In2O3 in the amorphous phase, O atom (bonded to 4 In; 3.85 Å from the defect) at an O vacancy holding one H (charge +1; as H on metal; the missing O was bonded to 3 In; nearest metals In at 2.3 Å, In at 2.7 Å, In at 2.8 Å, In at 2.8 Å and In at 3.6 Å); LAK on r2SCAN geometries (remark: such values missed their lab check; a learned potential made the glass); electric quadrupole coupling constant C_Q of the O-17 nucleus: 1.49 MHz